DFT results

Task: estimate the DFT-HSE06 result for Ra2LaMoO6 in C2/m, monoclinic.
Answer: net magnetic moment μ 0.00 μB per atom

Q: What does r²SCAN+D4 give for SiF4 in I-43m?
A: The net magnetic moment μ is 0.00 μB per atom.

Q: What does DFT-r2SCAN give for WCo in P4/mmm, tetragonal?
A: The net magnetic moment μ is 0.00 μB per atom.

Task: estimate the HSEsol result for HgCd2Te3 in Imm2, orthorhombic.
Answer: net magnetic moment μ 0.00 μB per atom